First-principles data

- Sn2Re2S7Se (P3m1): PBE+D3(BJ) density of states within about 0.4 eV of the Fermi level 0.350 states/eV per atom
- PdMgTe₄ (#14), under biaxial strain of +1% in the (010) plane, other dimensions fixed: r²SCAN density of states within about 0.4 eV of the Fermi level 0.424 states/eV per atom